Computed values

| Compound | Symmetry | System | Method | Orientationally averaged effective hole mass (harmonic average) [m_0] | Energy relative to the unstrained structure [meV atom⁻¹] | Average in-plane stress (tensile positive) [GPa] |
|---|---|---|---|---|---|---|
| Si2GeC3 | Cm | -0.8% biaxial strain parallel to (100) | GGA-PBEsol | 0.612 | 2.902 | -4.633 |